First-principles data

crystal & system & method & remark & result \\
\hline
H-terminated Si(111) (one H per surface Si atom) & etch step (*Si)SiH2(OH) + H(g) → *Si• + SiH3(OH)(g) (H• breaking the last Si-Si back bond), periodic slab with a lateral area of 1.15 nm² & r²SCAN+rVV10 & its k-points omit Γ, so the gap may be too wide & vacuum-referenced highest occupied eigenvalue of the slab prior to the step -5.25 eV; position of the slab's lowest empty level prior to reaction, with the vacuum level set to zero -3.82 eV; slab HOMO energy vs. vacuum after reaction, with any gas-phase product removed -5.06 eV; position of the slab's lowest empty electronic level after the step and loss of any gaseous product (vacuum level set to zero) -3.95 eV \\
supported Pd_2 cluster on hydroxylated α-Al$_2$O$_3$(0001) at a bridging-OH density of 15.3 nm⁻² & best structure from the search, no reaction with the substrate & rev-vdW-DF2 & the same calculation in r2SCAN+rVV10 missed its lab check & cluster binding energy per atom vs. separated adatoms on the surface (positive = bound) 0.08 eV; E_(N−1) + E$_1$ − E$_N$ (adsorbed clusters and isolated adatom) 0.15 eV; formation energy per atom with respect to bulk metal 2.73 eV; average binding energy per atom of the supported cluster, free-atom reference (positive = bound) 1.29 eV \\
SiOCH, modeled as methylated amorphous SiO$_2$ with 2.8 Si-CH$_3$ and 1.4 OH per nm² & p-toluidine adsorbed, surface cell area 1.45 nm², p = 10 Pa & transition-state theory on r²SCAN+rVV10 & not checked against measurements; one patch of a glass that a learned potential made; the slab may have a lower form & log10 of the fractional coverage of physisorbed or chemisorbed intact molecules in equilibrium with the gas at 250 °C, not counting reactions -5.1 \\
amorphous In-Ga-Zn oxide (In:Ga:Zn = 2:2:1) & defect-free & HSE06 ΔSCF on r²SCAN geometries & such values missed their lab check; a learned potential made the glass & change in the mean binding-energy difference O 1s less Ga 2p (relative to crystalline β-Ga2O3, mean over 8 quenched samples) -0.31 eV; change in the mean binding-energy difference O 1s less Ga 2p (relative to crystalline β-Ga2O3, lowest of 8 quenched samples) -0.42 eV; change in the mean binding-energy difference O 1s less Ga 2p (relative to crystalline β-Ga2O3, highest of 8 quenched samples) -0.24 eV; between-sample variability (1 s.d.) of the shift in the mean O 1s binding energy referenced to Ga 2p, for 8 quenched samples 0.05 eV; change in the mean binding-energy difference O 1s less In 3d (relative to crystalline In2O3, mean over 8 quenched samples) 0.06 eV; change in the mean binding-energy difference O 1s less In 3d (relative to crystalline In2O3, lowest of 8 quenched samples) -0.02 eV \\